Calculated properties

Crystal; Space group; Theory; Spectral width of the indefinite-permittivity range [eV]; Average imaginary part of the interband relative permittivity (800–2500 nm)
Ta4Nb3Mn; P4/mmm; r²SCAN; 0.00; 31
BaNi2Sn2; P4/nmm; r²SCAN; 0.00; 36
Ni7Ge; P-6m2; r²SCAN; 0.00; 55
Ba3AsBr2; Immm, no. 71; r2SCAN+rVV10; 0.00; 0.76
In3GaSn; P21/m, no. 11; r²SCAN; 0.00; 99
ordered Hf0.5Ti0.5Pt; Amm2, no. 38; r²SCAN; 0.00; 43
SrPdAl5; P4/mmm, no. 123; r²SCAN; 0.00; 26
ordered Mg0.875Zn0.125; I4/mmm, no. 139; r²SCAN; 0.00; 61
K2TlTe2; Ibam, no. 72; r2SCAN+rVV10; 0.24; 1.8
La3Ru2Cu4; C2/m; r²SCAN; 0.00; 34
Cu2Au4GaSb; R-3m, no. 166; r²SCAN; 0.00; 58
Pd4BiAs; P21/m; r²SCAN; 0.00; 43
Sc8C3OSe4; R-3m, no. 166; r²SCAN; 0.25; 1.1
CaNiIn5; P4/mmm, no. 123; r²SCAN; 0.00; 48
Mg2Ag5Ga; Pbam, no. 55; r²SCAN; 0.00; 29
BaCa2Ir; Cmcm, no. 63; r2SCAN+rVV10; 0.00; 21